{"formula": "ScFeCl6", "case": "2D sheet, +1% equibiaxial in-plane strain", "xc": "rSCAN", "electron affinity χ [eV]": 6.40}
{"formula": "SnGaSbSe4", "case": "2D sheet", "xc": "DFT-r2SCAN", "remark": "doubtful", "electron affinity χ [eV]": 4.59}
{"formula": "BiSb5Se3Te6", "case": "sheet, +1.5% uniaxial strain along a shortest lattice vector", "xc": "DFT-PBE", "electron affinity χ [eV]": 4.42}
{"formula": "Sb2SeTe2", "case": "2D sheet, -0.5% equibiaxial in-plane strain", "xc": "DFT-PBEsol", "remark": "doubtful", "electron affinity χ [eV]": 4.57}
{"formula": "WS2", "case": "2D sheet", "xc": "DFT-r2SCAN", "electron affinity χ [eV]": 4.03}
{"formula": "GeSb2SeTe3", "case": "2D sheet", "xc": "DFT-PBEsol", "remark": "doubtful", "electron affinity χ [eV]": 5.24}
{"formula": "BiInSe3", "case": "sheet", "xc": "DFT-PBEsol", "electron affinity χ [eV]": 5.02}
{"formula": "ScSb3Se3Te3", "case": "2D sheet", "xc": "DFT-r2SCAN", "electron affinity χ [eV]": 4.43}
{"formula": "TiSnS4", "case": "2D sheet, -2% equibiaxial in-plane strain", "xc": "DFT-HSE06", "electron affinity χ [eV]": 6.10}
{"formula": "WSSe", "case": "sheet, +2% uniaxial strain in its plane, at right angles to a shortest lattice vector", "xc": "PBE0@PBE", "electron affinity χ [eV]": 3.16}
{"formula": "ordered GaSbS1.5Te1.5", "case": "2D sheet, keeping the Sc2Sb2S3Te3 lattice", "xc": "DFT-PBEsol", "remark": "doubtful", "electron affinity χ [eV]": 4.84}
{"formula": "CrOF", "case": "2D sheet", "xc": "DFT-r2SCAN", "electron affinity χ [eV]": 4.93}
{"formula": "ordered Cd0.5Hg0.5Br2", "case": "2D sheet", "xc": "DFT-r2SCAN", "electron affinity χ [eV]": 4.80}
{"formula": "MoTe2", "case": "sheet", "xc": "DFT-PBE", "electron affinity χ [eV]": 3.80}
{"formula": "ordered In0.5Ga0.5S", "case": "2D sheet", "xc": "HSE03", "remark": "doubtful", "electron affinity χ [eV]": 3.97}
{"formula": "HfSeTe", "case": "2D sheet", "xc": "RPBE", "electron affinity χ [eV]": 4.61}